amorphous SiO2 with 4.1 Si-CH3 per nm², C atom (in C2H5; bonded to 3 H and C) of reacted AlEt3 (split into C4H10Al (on O) and C2H5 (on Si)), coverage 0.69 per nm² by r2SCAN ΔSCF on r2SCAN+rVV10 geometries (remark: not checked against measurements; one small patch, and a learned potential made the glass; other products may be lower) → ΔBE(C 1s) vs. C bonded to 3 H and C in AlEt3(g) -0.31 eV, initial-state part of the C 1s shift (relative to C bonded to 3 H and C in gaseous AlEt3) 0.43 eV, final-state (screening) part of the C 1s shift (relative to C bonded to 3 H and C in gaseous AlEt3) -0.74 eV
hydroxylated monoclinic HfO2(-111) surface (2.3 terminal OH/nm², 2.3 bridging OH/nm²), C atom (bonded to 3 H and C) of intact adsorbed BuOH, adsorbed at a surface density of 0.76 × 10¹⁴ per cm² by HSE06 ΔSCF on r2SCAN+rVV10 geometries (remark: not checked against measurements) → core-level C 1s binding-energy shift (relative to C bonded to 3 H and C in gaseous BuOH) -0.15 eV
bare Ru(0001), C atom (bonded to 2 F and C, and to Ru of the surface; C-F 1.35 to 1.36 Å, C-C 1.44 Å, C-surface Ru 2.07 Å) of intact adsorbed hexafluorobutadiene, coverage 0.99 per nm² by RPBE ΔSCF on r2SCAN+rVV10 geometries (remark: not checked against measurements) → C 1s XPS chemical shift vs. C bonded to 2 F and C in C4F6 vapor with the adsorbate-free substrate's work function added -3.14 eV
β-Si3N4(0001) with 6.0 NH2 and 6.0 NH per nm², C atom (in CH2O; bonded to 2 H and O, and to N of the surface) of reacted HCHO (turned into CH4NO (with NH2 from the slab, on Si)), coverage 0.67 per nm² by PBEsol ΔSCF on r2SCAN+rVV10 geometries (remark: not checked against measurements; other products may be lower) → C 1s photoelectron binding-energy shift ΔE_b, taking C bonded to 2 H and O in gaseous HCHO as zero -3.29 eV
bare Ir(111) slab, C atom (bonded to 3 H and C; C-C 1.50 Å) of intact adsorbed acetylacetone (enol), adsorbed at a surface density of 0.98 × 10¹⁴ per cm² by r2SCAN ΔSCF on r2SCAN+rVV10 geometries (remark: not checked against measurements) → core-level C 1s binding-energy shift (relative to C bonded to 3 H and C in gaseous Hacac, 1.49 Å from its heavy neighbour, after adding the adsorbate-free surface's work function) -1.30 eV, initial-state part of the C 1s shift (relative to C bonded to 3 H and C in gaseous Hacac, 1.49 Å from its heavy neighbour, after adding the adsorbate-free surface's work function) 1.04 eV, final-state (screening) part of the C 1s shift (relative to C bonded to 3 H and C in gaseous Hacac, 1.49 Å from its heavy neighbour, after adding the adsorbate-free surface's work function) -2.34 eV
bare, unpassivated (110) RuAl, C atom (bonded to H, 2 C and Ru; C-C 1.42 to 1.43 Å, C-Ru 2.22 Å; one of 3 alike) of intact adsorbed Ru(EtCp)2, adsorbed at a surface density of 1.00 × 10¹⁴ per cm² by RPBE ΔSCF on r2SCAN+rVV10 geometries (remark: not checked against measurements; partly dissociated, with a bond stretched by over 18%; at best metastable, as a reacted form is lower; a charge-transfer final state, so the main line may lie higher) → C 1s chemical shift ΔE_b against C with H, 2 C and Ru neighbours (the heavy ones at 1.43, 1.43 and 2.18 Å) in Ru(EtCp)2 vapour, corrected by adding the work function of the adsorbate-free substrate -0.38 eV
Si(111), with one H on each top Si atom, C atom (in C5H9O2; bonded to 3 H and C; one of 2 alike) of reacted acetylacetone (enol) (turned into C5H9O2 (with H from the slab, on Si)), coverage 0.87 per nm² by PBEsol ΔSCF on r2SCAN+rVV10 geometries (remark: not checked against measurements; other products may be lower) → C 1s chemical shift ΔE_b against C with 3 H and one C as neighbours (the heavy one at 1.50 Å) in acetylacetone vapour -1.52 eV
polar-face SiO2/4H-SiC interface model 4, C atom (bonded to 1 C at 1.65 Å and 3 Si at 1.89 to 1.94 Å; 1.1 Å from the defect's centre; 1.3 Å into the 4H-SiC from the interface at the Si face (0001) of 4H-SiC) at a regular C-C bond with added H (charge +1; 0.2 Å into the 4H-SiC from the interface at the Si face (0001) of 4H-SiC) in a stack by r2SCAN ΔSCF on HSE06 geometries (remark: atoms' shifts narrowly missed their lab check; one small model of the interface; the passivant doesn't stay bonded at the defect) → C 1s core-level shift relative to the mean binding energy inside defect-free 4H-SiC 1.37 eV
hydroxylated alpha-phase Al2O3 (0001) with 15.3 × 10¹⁴ bridging OH groups per cm², C atom (in C5HF6O2, which has no bond to the surface; bonded to H and 2 C) of reacted hexafluoroacetylacetone (enol) (split into C5HF6O2 (with no bond to the surface) and H (on O)), adsorbed at a surface density of 0.73 × 10¹⁴ per cm² by PBEsol ΔSCF on r2SCAN+rVV10 geometries (remark: not checked against measurements; other products may be lower) → C 1s binding energy shift vs. C bound to H and 2 C in gaseous hexafluoroacetylacetone -2.81 eV
pristine (-111) facet of m-ZrO2, C atom (in C4F4; bonded to F and C, and to O of the surface) of reacted hexafluorobutadiene (split into C4F4 (on O and Zr) and 2 × F (on Zr)), adsorbed at a surface density of 0.75 × 10¹⁴ per cm² by PBEsol ΔSCF on r2SCAN+rVV10 geometries (remark: not checked against measurements; other products may be lower; less sure, as electrons probably drifted into a level that the hole pulls down) → ΔE_B(C 1s) relative to C coordinated by 2 F and one C in C4F6 gas -1.21 eV
bare Cu(111), C atom (bonded to H, C and N; 4.3 Å above the adsorbate-free surface's top heavy atom) of intact adsorbed imidazole, coverage 1.14 per nm² by RPBE ΔSCF on r2SCAN+rVV10 geometries (remark: not checked against measurements; the hole is probably overscreened in this small cell; a charge-transfer final state, so the main line may lie higher) → core-level C 1s binding-energy shift (relative to C bonded to H, C and N in gaseous imidazole, 1.37 and 1.37 Å from its heavy neighbours, after adding the adsorbate-free surface's work function) -0.38 eV